Computed values

crystal & case & functional & remark & result \\
\hline
clean NiSi(010) surface (indexed in Pnma with b as the shortest axis) & I atom (bonded to Si of the surface) of reacted TiI4 (split into I2Ti (on Ni and Si), I (on Si) and I (on Ni)), coverage = 0.89/nm2 & RPBE ΔSCF on r²SCAN+rVV10 geometries & not checked against measurements; the thin slab distorts; the surface is metastable, as it has a lower form; other products may be lower & core-level I 3d5/2 binding-energy shift (relative to I bonded to Ti in gaseous titanium tetraiodide, after adding the adsorbate-free surface's work function) -2.26 eV \\
a-SiO$_{2}$ functionalized with OH at 4.1 groups/nm² & I atom (in I2Si; bonded to Si; one of 2 alike) of the adsorbed product of the step O-H* + O-SiI3* → (O)2SiI2* + HI (earlier: SiI4 binds at O-H and loses I as HI), coverage = 0.69/nm2 & PBEsol ΔSCF on r²SCAN+rVV10 geometries & not checked against measurements; one small patch, and a learned potential made the glass; the surface is metastable, as it has a lower form; the product may have lower forms & chemical shift ΔE$_{b}$ of the iodine 3d5/2 binding energy relative to iodine bonded to silicon in SiI$_{4}$ vapour -0.30 eV \\
dimerized Si(100) (2×1) fully covered by NH$_{2}$/H pairs, one per dimer, with the NH$_{2}$ groups in line along one side of the row & I atom (in H2ISi; bonded to Si) of reacted SiH2I2 (split into H2ISi (on N) and I (with no bond to the surface)), coverage = 0.85/nm2 & PBEsol ΔSCF on r²SCAN+rVV10 geometries & not checked against measurements; other products may be lower & chemical shift ΔE$_{b}$ of the iodine 3d5/2 binding energy relative to iodine bonded to silicon in SiH$_{2}$I$_{2}$ vapour -1.82 eV \\
hydroxylated wurtzite ZnO(0001), with 5.6 bridging OH per nm² & I atom (in I3Sn; bonded to Sn, and to Zn of the surface; one of 2 alike) of the adsorbed product of the step O-H* + SnI4 → O-SnI3* + HI, coverage 0.92 per nm² & PBEsol ΔSCF on r²SCAN+rVV10 geometries & not checked against measurements; the slab has an unscreened polarization field; the product may have lower forms & chemical shift ΔE$_{b}$ of the iodine 3d5/2 binding energy relative to iodine bonded to tin in SnI$_{4}$ vapour -3.36 eV \\